First-principles data

We ran optB88-vdW//rev-vdW-DF2 on the reaction MoOCl4(g) + 1/2 (CH3)3CNH2(g) → Mo(s) + 1/2 CH3CN(g) + CO(g) + 4 HCl(g) (remark: this method missed its lab check, putting depositions too far uphill) and found that its E_elec(products) − E_elec(reactants) is 4.13 eV, its Δ_rG at 200 °C, p_i = 1 bar for every gas is 0.93 eV, its Δ_rG at 300 °C, p_i = 1 bar for every gas is 0.37 eV and its Δ_rG at 400 °C, p_i = 1 bar for every gas is -0.20 eV.

When the reaction Rh(hfac)(CO)2(g) + 4 O3(g) + 1/2 H2(g) → Rh(s) + CF3CHO(g) + CF2O(g) + 2 CO2(g) + 2 CO(g) + 4 O2(g) + HF(g) (hfac: hexafluoroacetylacetonate) is calculated with rev-vdW-DF2 (remark: this method missed its lab check, putting depositions too far uphill), the E_elec(products) − E_elec(reactants) is -12.01 eV, the Δ_rG at 200 °C, p_i = 1 bar for every gas is -16.19 eV, the Δ_rG at 300 °C, p_i = 1 bar for every gas is -17.04 eV and the Δ_rG at 400 °C, p_i = 1 bar for every gas is -17.87 eV.

When the reaction MoH2Cp2(g) + 2 SiH3N(CH3)2(g) → MoSi2(s) + 2 CH3NCH2(g) + 5 C2H2(g) + 5 H2(g) is calculated with rev-vdW-DF2 (remark: this method missed its lab check, putting depositions too far uphill), the E_elec(products) − E_elec(reactants) is 11.89 eV, the Δ_rG at 200 °C, p_i = 1 bar for every gas is 4.76 eV, the Δ_rG at 300 °C, p_i = 1 bar for every gas is 3.47 eV and the Δ_rG at 400 °C, p_i = 1 bar for every gas is 2.17 eV.

When the reaction 5 Al(CH3CH(CH2)CH3)3(g) + 2 Ni(CH2CHCH2)2(g) → Ni2Al3(s) + 2 Al(CH3CH(CH2)CH3)2(CH2CHCH2)(g) + 11 CH3C(CH2)CH3(g) + 2 CH3CCH(g) + 13/2 H2(g) is calculated with rev-vdW-DF2 (remark: this method missed its lab check, putting depositions too far uphill), the E_elec(products) − E_elec(reactants) is 6.09 eV, the Δ_rG at 200 °C, p_i = 1 bar for every gas is -5.93 eV, the Δ_rG at 300 °C, p_i = 1 bar for every gas is -8.06 eV and the Δ_rG at 400 °C, p_i = 1 bar for every gas is -10.20 eV.

When the reaction IrH(PF3)4(g) + 6 H2(g) + 11/3 NH3(g) → Ir(s) + 11/6 N2(g) + 4 PH3(g) + 12 HF(g) is calculated with RPBE//rev-vdW-DF2 (remark: this method missed its lab check, putting depositions too far uphill), the E_elec(products) − E_elec(reactants) is 8.73 eV, the Δ_rG at 200 °C, p_i = 1 bar for every gas is 2.74 eV, the Δ_rG at 300 °C, p_i = 1 bar for every gas is 1.57 eV and the Δ_rG at 400 °C, p_i = 1 bar for every gas is 0.41 eV.

When the reaction 2 Ni(PF3)4(g) + SiCl4(g) + 2 H2(g) → Ni2Si(s) + 8 PF3(g) + 4 HCl(g) is calculated with optB88-vdW//rev-vdW-DF2 (remark: this method missed its lab check, putting depositions too far uphill), the E_elec(products) − E_elec(reactants) is 5.46 eV, the Δ_rG at 200 °C, p_i = 1 bar for every gas is -0.37 eV, the Δ_rG at 300 °C, p_i = 1 bar for every gas is -1.47 eV and the Δ_rG at 400 °C, p_i = 1 bar for every gas is -2.56 eV.

We ran RPBE//rev-vdW-DF2 on the reaction Co(iPr-dad)2(g) + 2 SiH2Cl2(g) → CoSi2(s) + 2 CH3CN(g) + 5 C2H2(g) + 2 HCN(g) + 7 H2(g) + 4 HCl(g) (iPr-dad: 1,4-diisopropyl-1,4-diazabutadiene) (remark: this method missed its lab check, putting depositions too far uphill) and found that its E_elec(products) − E_elec(reactants) is 18.03 eV, its Δ_rG at 200 °C, p_i = 1 bar for every gas is 3.85 eV, its Δ_rG at 300 °C, p_i = 1 bar for every gas is 1.39 eV and its Δ_rG at 400 °C, p_i = 1 bar for every gas is -1.09 eV.

When the reaction WF6(g) + 7/2 SiH4(g) → WSi2(s) + 3/2 SiF4(g) + 7 H2(g) is calculated with rev-vdW-DF2 (remark: this method missed its lab check, putting depositions too far uphill), the E_elec(products) − E_elec(reactants) is -6.32 eV, the Δ_rG at 200 °C, p_i = 1 bar for every gas is -8.39 eV, the Δ_rG at 300 °C, p_i = 1 bar for every gas is -8.78 eV and the Δ_rG at 400 °C, p_i = 1 bar for every gas is -9.19 eV.

We ran RPBE//rev-vdW-DF2 on the reaction Ru(dmpd)2(g) + 3/2 (CH3)3CNH2(g) → Ru(s) + 37/4 C2H4(g) + 3/2 HCN(g) (dmpd: 2,4-dimethylpentadienyl) (remark: this method missed its lab check, putting depositions too far uphill) and found that its E_elec(products) − E_elec(reactants) is 6.01 eV, its Δ_rG at 200 °C, p_i = 1 bar for every gas is -1.39 eV, its Δ_rG at 300 °C, p_i = 1 bar for every gas is -2.77 eV and its Δ_rG at 400 °C, p_i = 1 bar for every gas is -4.13 eV.

We ran RPBE//rev-vdW-DF2 on the reaction 9/2 Mo3Si(s) + Mo(CO)6(g) → 1/2 Mo5Si3(s) + 6 Mo2C(s) + 3 SiO2(s) (remark: this method missed its lab check, putting depositions too far uphill) and found that its E_elec(products) − E_elec(reactants) is -11.70 eV, its Δ_rG at 200 °C, p_i = 1 bar for every gas is -9.94 eV, its Δ_rG at 300 °C, p_i = 1 bar for every gas is -9.56 eV and its Δ_rG at 400 °C, p_i = 1 bar for every gas is -9.18 eV.

We ran rev-vdW-DF2 on the reaction 2 PtCl2(CO)2(g) + 4 Si2Cl6(g) → Pt2Si(s) + 7 SiCl4(g) + 4 CO(g) (remark: this method missed its lab check, putting depositions too far uphill) and found that its E_elec(products) − E_elec(reactants) is -3.08 eV, its Δ_rG at 200 °C, p_i = 1 bar for every gas is -6.22 eV, its Δ_rG at 300 °C, p_i = 1 bar for every gas is -6.80 eV and its Δ_rG at 400 °C, p_i = 1 bar for every gas is -7.36 eV.

When the reaction 2 TaI5(g) + 11 [Al(CH3)2Cl]2(g) → Ta2Al(s) + 10 Al(CH3)2I(g) + 11 Al(CH3)Cl2(g) + 13 CH3(g) is calculated with r²SCAN+rVV10//rev-vdW-DF2 (remark: this method missed its lab check, putting depositions too far uphill), the E_elec(products) − E_elec(reactants) is 33.91 eV, the Δ_rG at 200 °C, p_i = 1 bar for every gas is 15.35 eV, the Δ_rG at 300 °C, p_i = 1 bar for every gas is 11.91 eV and the Δ_rG at 400 °C, p_i = 1 bar for every gas is 8.50 eV.

When the reaction 5 TaN(s) + NH3(g) → Ta5N6(s) + 3/2 H2(g) is calculated with r²SCAN+rVV10//rev-vdW-DF2 (remark: not checked against measurements), the E_elec(products) − E_elec(reactants) is 0.12 eV, the Δ_rG at 200 °C, p_i = 1 bar for every gas is -0.44 eV, the Δ_rG at 300 °C, p_i = 1 bar for every gas is -0.49 eV and the Δ_rG at 400 °C, p_i = 1 bar for every gas is -0.54 eV.

We ran optB88-vdW//rev-vdW-DF2 on the reaction 6 Al(N(CH3)2)3(g) + 1/2 [ScCl3]2(g) → Al3Sc(s) + 3 AlCl(g) + 18 CH3NCH2(g) + 9 H2(g) (remark: this method missed its lab check, putting depositions too far uphill) and found that its E_elec(products) − E_elec(reactants) is 31.31 eV, its Δ_rG at 200 °C, p_i = 1 bar for every gas is 11.15 eV, its Δ_rG at 300 °C, p_i = 1 bar for every gas is 7.63 eV and its Δ_rG at 400 °C, p_i = 1 bar for every gas is 4.11 eV.

We ran RPBE//rev-vdW-DF2 on the reaction 1/2 [RhCl(PF3)2]2(g) + 3/2 [Al(CH3)2Cl]2(g) + 2 H2(g) → RhAl(s) + 2 Al(CH3)Cl2(g) + 2 PF3(g) + 4 CH4(g) (remark: this method missed its lab check, putting depositions too far uphill) and found that its E_elec(products) − E_elec(reactants) is -3.41 eV, its Δ_rG at 200 °C, p_i = 1 bar for every gas is -6.07 eV, its Δ_rG at 300 °C, p_i = 1 bar for every gas is -6.64 eV and its Δ_rG at 400 °C, p_i = 1 bar for every gas is -7.18 eV.

When the reaction Ni(CH2CHCH2)Cp(g) + 2 SiH4(g) → NiSi2(s) + 4 C2H2(g) + 5 H2(g) is calculated with r²SCAN+rVV10//rev-vdW-DF2 (remark: this method missed its lab check, putting depositions too far uphill), the E_elec(products) − E_elec(reactants) is 7.30 eV, the Δ_rG at 200 °C, p_i = 1 bar for every gas is 2.77 eV, the Δ_rG at 300 °C, p_i = 1 bar for every gas is 1.95 eV and the Δ_rG at 400 °C, p_i = 1 bar for every gas is 1.12 eV.